At the r2SCAN meta-GGA level, tetragonal CaMg2NSb [P4/mmm] shows a volume of 19 Å³/atom.
According to PET-OMAD-S (machine-learned potential), Ag2CdSiSe3Te [Cm] (+3% biaxial strain in the (100) plane, other dimensions held) (remark: without LO-TO splitting) has a highest zone-center phonon frequency of 363 cm-1.
At the r2SCAN meta-GGA level, Ge3Sn [C2/m] shows a density of 5.426 g/cm³, a mean distance to the nearest neighbour of 2.499 Å, a lattice constant a of 13.86 Å, a lattice constant b of 4.170 Å, a lattice constant c of 7.236 Å and a β of the conventional cell of 99.93 °.
At the r2SCAN+rVV10 level, cubic Mn3Si [Pm-3m] (on the lattice of Mn3Ge) shows a net magnetic moment of 2.3 μB/atom.
According to HSE06 hybrid DFT, rhombohedral MgIn2SiO6 [R-3] has a theoretical band gap of 3.8 eV.
At the r2SCAN meta-GGA level, SrSnSO6 [P312] shows a density of 4.808 g/cm³, a mean distance to the nearest neighbour of 1.821 Å, a lattice constant a of 5.021 Å, a lattice constant c of 5.289 Å and a mean distance from the Sn site to its 6 nearest neighbours of 2.051 Å.
According to HSE06 hybrid DFT, NiCoSe2 [R-3m] has a net magnetic moment of 0.2 μB/atom.
At the r2SCAN meta-GGA level, orthorhombic ordered Zn0.25Hg0.75S0.75Te0.25 [Pmn2_1] (remark: doubtful: the gap is so narrow that the bands may be inverted) shows a mean electron effective mass of 0.04 m_e.
At the rVV10 level, orthorhombic LuAt3 [Cmcm] shows a volume of 41 Å³/atom.
According to DFT (PBEsol), Ta3Ru2In3 [P-62m] has a formation energy of -0.1 eV/atom.
According to DFT-LDA, CsRb2MgCl5 [Immm] has a formation energy of -2.2 eV/atom.
At the r2SCAN meta-GGA level, monoclinic TaOsRh2 [C2/m] shows a theoretical band gap of 0.0 eV.